{"formula": "monoclinic Ba₂Mn₃RuAs₄", "sg": "#12", "xc": "r2SCAN", "heat of formation [eV per atom]": -0.85}
{"formula": "rhombohedral Na₂Pd₂Sn", "sg": "#166", "xc": "r2SCAN", "heat of formation [eV per atom]": -0.33}
{"formula": "tetragonal GdYb₄O₅", "sg": "#139", "xc": "r2SCAN", "heat of formation [eV per atom]": -3.13}
{"formula": "trigonal CuAlCl₄", "sg": "#152", "xc": "r²SCAN+rVV10", "heat of formation [eV per atom]": -1.41}
{"formula": "NpF4", "sg": "I422", "xc": "HSE06", "heat of formation [eV per atom]": -3.96}
{"formula": "(SCl3)(ICl4)", "sg": "Cm", "xc": "r²SCAN+D4", "heat of formation [eV per atom]": -0.32}
{"formula": "LiGaSi2N4", "sg": "I-4", "xc": "r2SCAN", "heat of formation [eV per atom]": -1.13}
{"formula": "hexagonal Sc₅NiBi₃", "sg": "#193", "xc": "r2SCAN", "heat of formation [eV per atom]": -0.65}
{"formula": "cubic Sr₄Fe₃SnO₁₂", "sg": "#204", "xc": "PBE", "heat of formation [eV per atom]": -1.99}
{"formula": "half-Heusler TiFeSb", "xc": "PBE", "heat of formation [eV per atom]": -0.36}
{"formula": "CaCuAs", "sg": "P63/mmc", "xc": "HSE06", "heat of formation [eV per atom]": -0.94}
{"formula": "orthorhombic FeOCl", "sg": "#29", "experiment": "FeOCl (orthorhombic): formation enthalpy -410 kJ/mol, or -1.42 eV/atom", "xc": "r²SCAN+rVV10", "heat of formation [eV per atom]": -1.40}